Computed values

CaCN2 (space group Pnma), (100) surface, ending in N over Ca, from the bulk band edges by DFT-r2SCAN -> electron affinity χ 0.66 eV